mBEEF run on Sr₂Pt₂Sn in C2/c, monoclinic finished: DOS within ~0.2 eV of E_F = 0.474 states/eV per atom
DFT (r2SCAN) run on K₂NaSbO₄(1 0 0) slab in I4̄, tetragonal, 6.1 Å film (remark: doubtful: it includes the strain energy of another functional's geometry) finished: γ_surf = 0.34 J m⁻²
HSE12 run on Sr₂AuIn₃(0 1 0) slab in Cm, monoclinic, 4.9 Å film (remark: doubtful: it includes the strain energy of another functional's geometry) finished: γ_surf = 0.73 J m⁻²
vdW-DF2 run on Mg₄La₄N₄SO₃ in Cm, monoclinic (remark: doubtful: it includes the strain energy of another functional's geometry) finished: mixing energy relative to MgLaNO and MgLaNS in the Pmc21 structure = 68.37 meV atom⁻¹
r²SCAN+rVV10 run on Lu2SiO5 in P21/c, Cu substituting for Si, 1 in 4 finished: substitution energy E_sub = 9.83 eV
DFT (PBEsol) run on Pt₂In₃ in P3̄m1, trigonal, Pd substituting for Pt (PdPt), 1 in 18 finished: substitution energy E_sub = -0.04 eV
HSE06+D3 run on PoHgSe₂ in C2/m, monoclinic, 2D sheet, 1 layer finished: IP = 5.87 eV
hybrid DFT (HSE06) run on CdZn3S2Te2 in P-4m2, Cl substituting for S, 1 in 8 finished: theoretical widest gap in the density of states around E_F = 1.601 eV, theoretical ε(lowest unoccupied) − ε(highest occupied) = 0.000 eV
hybrid DFT (HSE06) run on CuSn2GaO4 in C2/m finished: theoretical energy gap = 1.90 eV
DFT (PBEsol) run on BaMnFeP₂ in I4̄m2, tetragonal finished: E_form = -0.87 eV per atom
SCAN+rVV10 run on HgGe₂S₂(112̄0) slab in R3̄m, rhombohedral, 5.4 Å film finished: E_vac − E_CBM = 4.29 eV
hybrid DFT (HSE06) run on Hf3Pt2NiAl3 in P-62m finished: DOS within ~0.4 eV of E_F = 0.229 states/eV per atom, Hill-averaged shear modulus G_H = 92.72 GPa, Young's modulus (Voigt–Reuss–Hill average) = 235.0 GPa, elastic modulus C11 = 283.8 GPa, elastic modulus C12 = 99.81 GPa, elastic modulus C13 = 127.2 GPa
DFT (r2SCAN) run on Cu₂GaBS₄ in C2, monoclinic finished: mean atomic volume = 16.3 Å^3/atom
SCAN run on SrRhCoO₆ in P312, trigonal, neutral Rh self-interstitial (Rhᵢ), 27-atom cell finished: net μ_spin per cell = 3.015 μ_B, highest spin moment of any atom = 0.337 μ_B
hybrid DFT (HSE06) run on LuB₁₂(0 0 1) slab in Fm3̄m, cubic, 11.1 Å film finished: DOS within ~0.2 eV of E_F = 0.136 states/eV per atom
HSE06+D3 run on RhClI₂ in C2/m, monoclinic, 2D sheet, 2 layers finished: E_vac − E_CBM = 4.20 eV